First-principles data

[DFT-PBEsol] dysprosium copper silicide DyCu2Si2 (I4/mmm, tetragonal), [001] axis strained by +2%, remaining dimensions unchanged: avg. NN distance rNN = 2.504 Å, distance from copper to the closest atom in its first coordination shell = 2.381 Å, longest Cu–neighbour distance in the first coordination sphere = 2.381 Å
[DFT-PBEsol] intermetallic Pt3Cu4 (R3m, rhombohedral), fixed Ni3Cu4 cell: avg. NN distance rNN = 2.415 Å, average distance from the Pt site to its 12 nearest neighbors = 2.535 Å
[DFT-PBEsol] RuPt (Pmma), on the lattice of FePt: avg. NN distance rNN = 2.624 Å, average distance from the Ru site to its 12 nearest neighbors = 2.657 Å
[DFT-r2SCAN] Cu7Cd (Fm-3m), +1.5% uniaxial strain along [001], other dimensions held: avg. NN distance rNN = 2.610 Å, distance from cadmium to the closest atom in its first coordination shell = 2.610 Å, longest Cd–neighbour distance in the first coordination sphere = 2.630 Å
[DFT-PBEsol] manganese gallium germanide Mn4GaGe3 (R3, rhombohedral), (10-10) plane strained biaxially by +3.6%, remaining dimensions unchanged: avg. NN distance rNN = 2.431 Å, distance from germanium to the closest atom in its first coordination shell = 2.395 Å, longest Ge–neighbour distance in the first coordination sphere = 3.024 Å
[r²SCAN+D3(BJ)] delta-GaSe (P63mc, hexagonal), [1-100]–[11-20] shear strain: +1.5%: avg. NN distance rNN = 2.441 Å, distance from selenium to the closest atom in its first coordination shell = 2.451 Å, longest Se–neighbour distance in the first coordination sphere = 2.462 Å
[DFT-r2SCAN] intermetallic Ir3Pt4 (Imm2, orthorhombic), fixed Ir3Co4 cell: avg. NN distance rNN = 2.578 Å, average distance from the Pt site to its 12 nearest neighbors = 2.609 Å
[DFT-r2SCAN] intermetallic Fe2MnNi (Fm-3m, cubic), fixed Fe2MnPt cell: avg. NN distance rNN = 2.589 Å, average distance from the Ni site to its 8 nearest neighbors = 2.589 Å
[r²SCAN+D3(BJ)] LiH4PCO3 (P21/c, monoclinic), [010] axis strained by +2.4%, remaining dimensions unchanged: avg. NN distance rNN = 1.279 Å, distance from hydrogen to the closest atom in its first coordination shell = 0.993 Å, longest H–neighbour distance in the first coordination sphere = 1.090 Å
[DFT-PBEsol] Sn2Te2Se (Cmc21, orthorhombic), fixed Ge2Te2Se cell: avg. NN distance rNN = 2.795 Å, average distance from the Sn site to its 6 nearest neighbors = 2.921 Å
[DFT-r2SCAN] strontium hafnium ruthenium oxide Sr4Hf3RuO12 (P4/mmm, tetragonal), fixed Ba4Hf3RuO12 cell: avg. NN distance rNN = 2.217 Å, average distance from the Sr site to its 12 nearest neighbors = 2.921 Å
[DFT-r2SCAN] calcium aluminum tin oxide Ca6AlSnO2 (Fm-3m, cubic), (001) plane strained biaxially by +3%, remaining dimensions unchanged: avg. NN distance rNN = 2.652 Å, distance from tin to the closest atom in its first coordination shell = 3.464 Å, longest Sn–neighbour distance in the first coordination sphere = 3.515 Å
[DFT-r2SCAN] rubidium lead telluride Rb2Pb3Te5 (C2/m, monoclinic), fixed Rb2Ge3Te5 cell: avg. NN distance rNN = 3.052 Å, Pb-site bond distance averaged over the first neighbor shell = 3.025 Å
[DFT-r2SCAN] zinc sulfide ZnS (P63mc, hexagonal), [11-20] axis strained by +2.4%, remaining dimensions unchanged: avg. NN distance rNN = 2.346 Å, distance from sulfur to the closest atom in its first coordination shell = 2.345 Å, longest S–neighbour distance in the first coordination sphere = 2.359 Å
[DFT-r2SCAN] cooperite (PtS), (001) plane strained biaxially by +1.5%, remaining dimensions unchanged: avg. NN distance rNN = 2.342 Å, distance from sulfur to the closest atom in its first coordination shell = 2.342 Å, longest S–neighbour distance in the first coordination sphere = 2.342 Å
[DFT-r2SCAN] intermetallic Zr3Nb3Ir2 (Pmm2, orthorhombic), [100]–[001] shear strain: +3.38%: avg. NN distance rNN = 2.670 Å, distance from niobium to the closest atom in its first coordination shell = 2.595 Å, longest Nb–neighbour distance in the first coordination sphere = 3.263 Å